GGA-PBEsol predicts that a 2D slab of ZrHf3Se4Te4 has a work function φ of 4.9 eV. r²SCAN predicts that a 2D slab of MoNbS4 has a work function φ of 6.2 eV. GGA-PBE gives a 2D slab of CuSnO2 (remark: doubtful) a work function φ of 5.1 eV. GGA-PBE gives a 2D slab of VCl3 a work function φ of 5.8 eV.